First-principles data

* amorphous InGaZnO4 generated with a cooling rate of 270 K/ps, O atom (bonded to 1 In, 1 Ga and 1 Zn at 1.84 to 2.05 Å), pristine, quenched model 8: LAK on r2SCAN geometries (remark: such values missed their lab check; a learned potential made the glass) ¹⁷O quadrupole coupling constant (C_Q) 3.01 MHz